Pb3Si2 (R-3m) (on the lattice of Sn3Si2) was studied in DFT-PBEsol, where its electronic density of states near the Fermi level (within about 0.2 eV) equals 0.138 states/eV per atom.

Within DFT (r2SCAN), Au (Fm-3m) is found to have an electronic density of states near the Fermi level (within about 0.2 eV) of 0.270 states/eV per atom, a mean magnitude of the group velocity on the Fermi surface of 14.27 10⁵ m/s, a directionally averaged bare plasma frequency of 9.134 eV and a directionally averaged resistivity–mean free path product of 8.525 10⁻¹⁶ Ω m². In experiments on Au (Fm-3m), the plasma energy is 9.1 eV (Drude model parameter).

Within DFT (LDA), GaSb3As4 (P-3m1, no. 164) is found to have an electronic density of states near the Fermi level (within about 0.2 eV) of 0.392 states/eV per atom.

Within DFT (r2SCAN), CaZn2AlSi (I-4m2, no. 119) is found to have an electronic density of states near the Fermi level (within about 0.2 eV) of 0.174 states/eV per atom, a directionally averaged bare plasma frequency of 5.079 eV, a basal-plane Drude plasma energy ħω_p of 6.077 eV, an unscreened plasma frequency along c of 1.877 eV, a directionally averaged resistivity–mean free path product of 20.51 10⁻¹⁶ Ω m² and a basal-plane resistivity scaling figure of merit (ρ_0λ) of 14.45 10⁻¹⁶ Ω m².